First-principles data

We ran r2SCAN+rVV10 on Sb3SCl7 (Cm, #8) and found that its energy of formation is -0.93 eV per atom.
When Ca3Pd4Si2 (C2/m, #12) is calculated with r2SCAN meta-GGA, the energy of formation is -0.77 eV per atom.
We ran r2SCAN meta-GGA on YRhBC (P4/nmm, #129) and found that its energy of formation is -0.63 eV per atom.
We ran r2SCAN meta-GGA on NiIr (Pmmn, #59) and found that its energy of formation is 0.04 eV per atom.
We ran r2SCAN meta-GGA on BaPt4B4 (I4/m, #87) and found that its energy of formation is -0.46 eV per atom.
We ran r2SCAN+rVV10 on La2YInO (P4/mmm, #123) and found that its energy of formation is -1.59 eV per atom.
When Hf3Mn2Cu (P4/mmm, #123) is calculated with r2SCAN meta-GGA, the energy of formation is -0.06 eV per atom.
We ran r2SCAN meta-GGA on La7Ni3 (P63mc, #186) and found that its energy of formation is -0.20 eV per atom.
We ran r2SCAN meta-GGA on Ho2OsB6 (Pbam, #55) and found that its energy of formation is -0.76 eV per atom.
We ran r2SCAN+rVV10 on MgZnPo2 (I-42d, #122) and found that its energy of formation is -0.49 eV per atom.
We ran r2SCAN meta-GGA on Au3GeP7 (P21/m, #11) and found that its energy of formation is -0.10 eV per atom.
When SrAg4In6 (P-6m2, #187) is calculated with r2SCAN meta-GGA, the energy of formation is -0.20 eV per atom.